DFT results

the reaction H2* → 2 H* on Si-terminated tetragonal WSi2(112) precovered with 8.0 Cl per nm², 1.24 nm² cell by r2SCAN+rVV10//rev-vdW-DF2 (remark: not checked against measurements; the surface itself rearranges; the layer rearranges into a lower form than its reference; the layer has a lower arrangement that the search missed; may include a further rebuilding of the surface; the products may have a lower form, or attract) => surface reaction energy ΔE, each adsorbate in its own cell 0.10 eV
SiH3OCH(CH3)2* → CH3CH(CH3)O* + SiH3* on the Si/Ti-terminated C54-TiSi2(131) surface, indexed with a < b < c by rev-vdW-DF2 (remark: not checked against measurements) => surface reaction energy ΔE, each adsorbate in its own cell -0.80 eV
reaction AlCpI2* → AlI2* + (Cp)* on Al-terminated Ni2Al3(10-11) by rev-vdW-DF2 (remark: this method puts whole depositions too far uphill; an adsorbate's ring lies on the surface, and has nearly left its metal) => surface reaction energy ΔE, each adsorbate in its own cell -0.25 eV
CHCNH2* → CHCNH* + H* on Al/Cu-terminated θ-CuAl2(101) by RPBE//rev-vdW-DF2 (remark: not checked against measurements) => surface reaction energy ΔE, each adsorbate in its own cell 0.51 eV